Calculated properties

Calculations on HfPd7 (Fm-3m) with r2SCAN meta-GGA yield a nearest neighbours (Hf–Pd) of 2.79 Å and a nearest neighbours (Pd–Pd) of 2.79 Å.
With r2SCAN meta-GGA, we obtain for Y2RhIrIn4 (Amm2) a nearest neighbours (Rh–In) of 2.75 Å, a nearest neighbours (Ir–In) of 2.76 Å, a nearest neighbours (Y–Rh) of 2.90 Å and a nearest neighbours (Y–Ir) of 2.96 Å.
Calculations on Rb₂Ag₂HfSe₄ (C222) with r2SCAN+rVV10 yield a nearest neighbours (Hf–Se) of 2.53 Å, a nearest neighbours (Ag–Se) of 2.66 Å and a nearest neighbours (Rb–Se) of 3.56 Å.
With r2SCAN+U+rVV10, we obtain for Tl₂InVCl₆ (P1̄) a nearest neighbours (V–Cl) of 2.39 Å, a nearest neighbours (In–Cl) of 3.03 Å and a nearest neighbours (Tl–Cl) of 3.20 Å.